Computed values

[rev-vdW-DF2] Ru(CO) adsorbed on the Ru(0001) surface precovered with 7.9 × 10^14 CO/cm², 1.02 nm² surface supercell (remark: an adsorbed state may be short-lived): shortest bond from adsorbate Ru to surface Ru = 2.35 Å, shortest bond from adsorbate C to surface Ru = 2.01 Å, Ru-C bond length within the adsorbate = 2.02 Å, C-O bond length within the adsorbate = 1.18 Å